With GGA-PBEsol, we obtain for niccolite (NiAs) a DOS near E_F (about ±0.2 eV) of 0.562 states/eV per atom and a ⟨v_F⟩ of 5.439 10⁵ m/s.
With revPBE, we obtain for Fe3Co2Mn (space group P-3m1) (+1.5% biaxial strain in the (0001) plane) a total magnetic moment per atom of 2.17 μ_B/atom.
With HSE06@PBE, we obtain for HfSiC2 (space group R3m) a theoretical electronic band gap of 2.06 eV.
Calculations on Ti2N2O (space group I4/mmm) with r²SCAN (remark: doubtful) yield a conduction-band effective mass of 0.32 m₀.
With GW (G0W0 from PBE), we obtain for AlAsO4 (space group I-4) (ε_[001] = -2%, uniaxial) a theoretical min. direct gap of 7.717 eV.
With HSE06, we obtain for Bi2Mn2O3Se2 (space group I4/mmm) (remark: not the ground state) a total magnetic moment per atom of 1.11 μ_B/atom.
Calculations on SnW2MoS8 (space group P3m1) (-3% strain along the [11-20] axis, no transverse cell relaxation) with optB88-vdW yield a DOS near E_F (about ±0.4 eV) of 0.085 states/eV per atom.
Calculations on Sn2Ge5Si (space group Pm) (ε_[100] = +4.5%, uniaxial) with GFN1-xTB (tight binding) yield a volume of 25.8 Å³ per atom.